## Ba5Sr4 [#139], (100) facet, terminated by Sr over 2 Ba and BaSr2
r2SCAN results
surface energy σ: 0.4 J/m²